MgAl (space group Pmma); DFT-PBE (remark: doubtful: it includes the strain energy of another functional's geometry); alloy formation energy referenced to the P63/mmc phases of magnesium and aluminum -2.901 meV atom⁻¹